At the MACE-MPA-0 (machine-learned potential) level, FeNi2RuSi4 [Pm] (under an applied pressure of 6 GPa) shows a cell volume per atom of 12 Å³/atom.
At the r2SCAN meta-GGA level, ordered Mg0.75Zn0.25S0.5Se0.5 [I4/mmm] (uniaxial [100] strain of +2.25%) shows an average electron effective mass of 0.27 m0.
According to DFT-LDA, AgCuCoSn [F-43m] (remark: doubtful) has a cell volume per atom of 14 Å³/atom.
At the r2SCAN+rVV10 level, Ga5AlSb6 [P3m1] (remark: doubtful: it includes the strain energy of another functional's geometry) shows a formation energy per atom of -0.2 eV atom⁻¹.
According to r2SCAN meta-GGA, beta′-CdAg has an electronic density of states near the Fermi level (within about 0.2 eV) of 0.245 states/eV per atom, a Fermi-surface average of v_F of 15.12 10⁵ m/s, a polycrystalline shear modulus in the Voigt-Reuss-Hill approximation of 20.72 GPa, a VRH Young's modulus of 57.63 GPa, an elastic stiffness coefficient c11 of 93.04 GPa and an elastic stiffness coefficient c12 of 85.48 GPa.
According to GFN1-xTB (tight binding), wurtzite InAs [P63mc] (+1.5% biaxial strain in the (0001) plane) has a strain energy of 3.422 meV atom⁻¹ and an avg. in-plane stress (+ = tension) of 1.305 GPa.
According to PBE+U, Li2VO3 [Cc] (spins alternating (001) planes) has a theoretical VBM–CBM gap of 1.9 eV.
According to DFT (PBEsol), a two-dimensional (2D) nanosheet of molybdenum diselenide (biaxially strained in plane by +3%) has an E_vac − E_CBM of 4.2 eV.